{"formula": "CoCl2(10-14)", "case": "reaction Co* + 2 Cl* + HBr(g) → Co vacancy + CoClBr(g) + HCl(g) at a top Co atom (originally bonded to 5 Cl), 1.49 nm² cell", "xc": "HSE06-D3(BJ)//r2SCAN+rVV10", "remark": "r2SCAN+rVV10 missed its lab check on which materials etch", "energy of the overall reaction per atom removed [eV]": 2.88}
{"formula": "m-phase ZrO₂ (P21/c) with a titanium content of 12.5% of all cations", "case": "+2% biaxial strain relative to the polar phase's (001) plane, lowest-energy orientation for this phase, one Zr₂₈Ti₄O₆₄ SQS cell", "xc": "r2SCAN+rVV10", "remark": "not checked against measurements", "computed band gap (counting any defect levels) [eV]": 3.40}
{"formula": "4H-silicon carbide", "sg": "P6₃mc, #186", "case": "point defect F_C, 4H polytype, charge +2, spin 1/2, on the quasi-cubic site of C, about Cs symmetry, nucleus: F with 2 Si at 1.87 to 1.90 Å, part of the defect, 2.5 Å from the atom with the most spin", "xc": "HSE06", "remark": "this charge is never the stable one", "site spin magnetisation (Voronoi-cell integration) [electrons]": 0.122, "integrated s spin density inside the atomic PAW sphere [electrons]": 0.019, "PAW-sphere p spin population of the atom [electrons]": 0.015}
{"formula": "tungsten disilicide (WSi₂)", "sg": "I4/mmm, #139", "case": "randomly located nitrogen interstitial defects (N_i), concentration of 3.2 per 100 host sites", "xc": "PBEsol", "DOS at EF [states/(eV atom)]": 0.13}
{"formula": "CH₃CHC* → CH₂CHC* + H* on Ru(0001)", "xc": "rev-vdW-DF2", "dTS(C-H), breaking bond [angstrom]": 1.61, "magnitude of the TS imaginary frequency with the slab atoms held fixed [cm⁻¹]": 908, "net Bader charge of the adsorbate at the transition state [e]": -0.63, "ΔZPE‡ (forward) [eV]": -0.16}
{"formula": "tetragonal P42/nmc HfO₂ with Ba substituting 3.12% of the cation sites and charge-compensating vacancies on 1.56% of the O sites", "case": "0% biaxial strain relative to the polar phase's (111) plane, lowest-energy orientation for this phase, one Hf₃₁BaO₆₃ SQS cell", "xc": "LDA", "remark": "not checked against measurements; the tetragonal cell is distorted, and is tetragonal only on average", "min(apc, bpc, cpc) [angstrom]": 5.046, "intermediate pseudo-cubic cell parameter [angstrom]": 5.052, "longest pseudocubic lattice parameter [angstrom]": 5.069}
{"formula": "surface reaction CH₂CC(a) → CH₂(a) + C2(a) on Si-terminated MnP-structured RhSi(011) (axes b < a < c)", "xc": "optB88-vdW//rev-vdW-DF2", "remark": "not checked against measurements", "reaction energy at infinite separation of the adsorbed species [eV]": 0.65}
{"formula": "bare Cu(111) surface", "case": "reaction HfCp(NMe2)3 → C11H22HfN3* + H* (by C-H scission; HfCp(NMe2)3 = (cyclopentadienyl)tris(dimethylamido)hafnium) at a full inhibitor layer of butylamine (bound by BuNH2 → C4H10N* + ½ H2; 6.1 per nm²), less one molecule per cell,, at a gas pressure of 10 Pa, in a 1.48 nm² simulation cell", "xc": "transition-state theory on r2SCAN+rVV10", "remark": "not checked against measurements; a higher saddle may lie on the way; a product has no bond to the surface, and might desorb; a surface atom is drawn up, over an unknown barrier; an unconfirmed saddle; with estimated vibrations", "log10(k_rev/s⁻¹) at 250 °C": 9.5}